Simulation summary

r2SCAN meta-GGA run on Ca2 La1 Nb1 O6 (Pc), at 300 kelvin finished: ω at 50% κ_ph accumulation = 52 1/cm, ω at 90% κ_ph accumulation = 276 1/cm
r2SCAN meta-GGA run on Mg1 Mn1 S4 Ti1 (Imma), at 300 kelvin (remark: metallic, and in good metals electrons carry most of the heat; the lattice part leaves out scattering by electrons, so may be too high) finished: lattice thermal conductivity κ_L = 2.7 W/m-K, κ_L (isotopically pure) = 2.7 W/m-K, phonon thermal conductivity κ_ph in grains of size 100 nm = 1.9 W/m-K, thermal diffusivity of the lattice = 1.4 mm²/s, isochoric volumetric heat capacity = 1.88 MJ/(m³ K), C_v-weighted anharmonic phonon linewidth as % of frequency = 4.4
r²SCAN+rVV10 run on As1 La1 Sr1 Te1 (R3m), at 600 kelvin finished: lattice thermal conductivity κ_L = 3.1 W/m-K, κ_L (isotopically pure) = 3.1 W/m-K, phonon thermal conductivity κ_ph in grains of size 100 nm = 2.5 W/m-K, thermal diffusivity of the lattice = 2.5 mm²/s, isochoric volumetric heat capacity = 1.24 MJ/(m³ K), C_v-weighted anharmonic phonon linewidth as % of frequency = 1.7
r2SCAN meta-GGA run on eta carbide (Fe2C) finished: avg. on-site spring constant k of Fe = 204 N/m, avg. on-site spring constant k of C = 241 N/m